DFT results

We ran DFT-LDA on the (100) surface of RbLiSe [P4/nmm] (11.4 Å film) and found that its electron affinity is 2.27 eV. When AsIrTe [P2$_1$/c, no. 14] is calculated with HISS+SOC, the theoretical smallest direct gap is 1.502 eV. When a (010) slab of PtSbSe [Pmn2$_1$, no. 31] (10.3 Å film) is calculated with DFT (r2SCAN), the surface energy is 1.30 J/m2. We ran DFT (PBEsol) on a substitutional Sc impurity at the Y site in AlCuMg$_3$Y$_3$Zn [P$\bar{6}$, no. 174] (1 in 9) and found that its substitution energy is 0.26 eV. When a neutral Ga-on-La antisite in LaRh$_2$CoGa$_4$ intermetallic [R$\bar{3}$m, no. 166] (32-atom cell, from the pure elements) is calculated with hybrid DFT (HSE06) (remark: doubtful: it includes the strain energy of another functional's geometry), the defect formation energy is 3.50 eV. We ran DFT (r2SCAN) on Mo7Ni [Im-3m] and found that its lattice constant a is 6.224 Å. When the strontium gallium niobium oxide Sr$_2$GaNbO$_6$ [I4/m, no. 87] is calculated with DFT (PBEsol), the bulk modulus is 171 GPa. When a sheet of Ge$_2$Te$_3$ [P$\bar{3}$1m, no. 162] (2 layers) is calculated with r²SCAN+rVV10, the work function is 5.08 eV. We ran hybrid DFT (HSE06) on Ca substituting for Sr in Sr2AuZn4Ge3 [C222] (1 in 6) and found that its density of states within about 0.4 eV of the Fermi level is 0.237 states/eV per atom. When a neutral native Al interstitial in Y$_2$NiAl$_8$ intermetallic [P4/mmm, no. 123] (33-atom cell) is calculated with DFT (PBEsol), the density of states within about 0.4 eV of the Fermi level is 0.380 states/eV per atom. We ran DFT (PBEsol) on a neutral N monovacancy (next to 5 Ti and 1 Zr) in hafnium zirconium titanium nitride HfZr$_3$Ti$_4$N$_4$ [Pm, no. 6] (24-atom cell) and found that its density of states within about 0.4 eV of the Fermi level is 0.636 states/eV per atom. When a neutral Sr vacancy (13-fold site) in Sr6AgIn [C2/m] (32-atom cell) is calculated with DFT (r2SCAN), the density of states within about 0.4 eV of the Fermi level is 0.964 states/eV per atom. We ran DFT-LDA on a substitutional Pb impurity at the Tl site in potassium thallium iodide KTlI$_2$ [R$\bar{3}$m, no. 166] (1 in 7) and found that its substitution energy is 1.76 eV. We ran DFT (r2SCAN) on a (11-20) film of RaO (about 12 Å thick, with Sr for the outermost Ra) and found that its theoretical band gap is 1.88 eV. When a (100) slab of barium silver germanide BaAg$_2$Ge$_2$ [I4/mmm, no. 139] (6.8 Å film) is calculated with DFT (PBEsol), the work function is 3.73 eV. When C$_2$Hf$_2$SiZr$_2$ [Cmcm, no. 63] is calculated with DFT-LDA, the density of states within about 0.4 eV of the Fermi level is 0.471 states/eV per atom.